DFT results

| Compound | Symmetry | Case | Method | Result |
|---|---|---|---|---|
| MgPb4SSe4 | I4/m | - | hybrid DFT (HSE06) | computed direct gap E_g,dir 1.509 eV; hole effective mass (harmonic mean over directions) 0.213 m_e |
| Rb3ReO4 | Imm2 | +2.4% uniaxial strain along [001], other dimensions held | r²SCAN0 | computed direct gap E_g,dir 4.181 eV; median optical transition energy 9.983 eV |
| KO8S2Sc | C2/m | cell parameters taken from ScAgS2O8 | hybrid DFT (HSE06) | computed direct gap E_g,dir 6.376 eV; median optical transition energy 14.39 eV |
| Al3O7P | R3m | - | rSCAN | computed direct gap E_g,dir 6.416 eV |
| bismuth disulfide (BiS2) | C2/m | under uniaxial strain of +1.6% in the [001] direction | r²SCAN+D3(BJ) | computed direct gap E_g,dir 1.585 eV |
| AlSiO3 | P-31m | +1% uniaxial strain along [1-100] | AM05 | computed direct gap E_g,dir 5.442 eV |
| Sc2Te3 | Fddd | +2.4% shear strain between [100] and [001] | hybrid DFT (HSE06) | computed direct gap E_g,dir 0.685 eV; strain-induced change in total energy 1.539 meV per atom; τ 0.683 GPa |
| Cd2Zn2SSe3 | P3m1 | - | r²SCAN0 | computed direct gap E_g,dir 2.922 eV |